First-principles data

crystal & symmetry & case & functional & result \\
\hline
NiSi & Pnma & Ge-O pair (Ge on Si's site and O off-centre on a vacant Ni site), MnP type structure, 96-site supercell, 4.58 Å apart, on lattice sites 4.04 Å apart, sharing no host neighbours, O beside 3 Si & r2SCAN & V_rel(pair) − ΣV_rel(isolated defects) 0.0 Å³; max. displacement of a matrix atom 0.32 Å; Bader charge on Ge 0.24 e; nearest Ge–Ni separation 2.32 Å; off-center displacement of Ge 0.05 Å; Bader charge on O -1.73 e \\
aluminum & Fm-3m & pair of substitutional Mn and Ti atoms on the Al sublattice, AFM pair configuration, d = 2.89 Å vs 2.82 Å on the ideal lattice, 4 host neighbors in common, 108-site cell & r2SCAN & V_rel(pair) − ΣV_rel(isolated defects) 0.6 Å³; max. displacement of a matrix atom 0.06 Å; Bader charge on Mn -0.39 e; nearest Mn–Al separation 2.74 Å; off-center displacement of Mn 0.05 Å; Bader charge on Ti 0.92 e \\
iridium & Fm-3m & C_i-F_Ir defect pair (F off-center), 108-site supercell, C–F distance 1.33 Å, 3 shared host neighbors, C coordinated by 3 Ir and F by 12 Ir & r2SCAN & V_rel(pair) − ΣV_rel(isolated defects) -1.8 Å³; max. displacement of a matrix atom 0.10 Å; Bader charge on C 0.29 e; nearest C–Ir separation 1.94 Å; Bader charge on F -0.75 e; nearest F–Ir separation 2.66 Å \\
molybdenum & Im-3m & pair of substitutional silicon (replacing molybdenum) and interstitial hydrogen atoms, 108-site cell, d_pair = 4.75 Å, 1 host neighbor in common, CN(H–Mo) = 4 & r2SCAN & V_rel(pair) − ΣV_rel(isolated defects) 0.0 Å³; max. displacement of a matrix atom 0.13 Å; Bader charge on Si -0.54 e; nearest Si–Mo separation 2.74 Å; off-center displacement of Si 0.00 Å; Bader charge on H -0.53 e \\
ruthenium & P6_3/mmc & pair of substitutional tungsten (replacing ruthenium) and interstitial hydrogen atoms, 96-site supercell, pair separation 3.32 Å, 3 common host neighbors, H coordinated by 6 Ru & r2SCAN & V_rel(pair) − ΣV_rel(isolated defects) -0.1 Å³; max. displacement of a matrix atom 0.05 Å; Bader charge on W 0.88 e; nearest W–Ru separation 2.65 Å; off-center displacement of W 0.01 Å; Bader charge on H -0.20 e \\